First-principles data

[r²SCAN] orthorhombic BaSnF₄ (space group Cmcm, No. 63): atomic volume = 20.8 A^3/atom
[r²SCAN] monoclinic BiMgF₅ (space group C2/c, No. 15): atomic volume = 15.0 A^3/atom